First-principles data

[r2SCAN+U] CoMnV4O12 (No. 12): ΔH_f = -2.23 eV per atom
[r2SCANh] Ba(ClO3)2 (No. 43): ΔH_f = -0.85 eV per atom [expt.: Ba(ClO3)2 (phase not stated): formation enthalpy = -181.7 kcal/mol, or -0.8755 eV/atom (298 K)]
[HSE] LuMoO4 (P2/c): ΔH_f = -2.70 eV per atom
[r2SCAN+rVV10] LiCuGa2Te4 (No. 82): ΔH_f = -0.51 eV per atom